Computed values

- beta-Si3N4 in P6_3/m, N self-interstitial (N_i), spin-1/2 center with charge +2, near-Cs symmetry: hybrid DFT (HSE06) total nitrogen spin population 0.93 electrons, total silicon spin population 0.07 electrons